Computed values

- InSb0.75As0.25/Ga0.375In0.625Sb interface, pseudomorphic on In0.25Al0.75Sb(001): HSE06 + spin-orbit coupling (remark: a layer has next to no gap) conduction band discontinuity ΔEc (positive if higher in Ga0.375In0.625Sb) 0.257 eV, valence band discontinuity ΔEv (positive if higher in InSb0.75As0.25) -0.080 eV, calculated band gap Eg of InSb0.75As0.25 0.001 eV, calculated band gap Eg of Ga0.375In0.625Sb 0.177 eV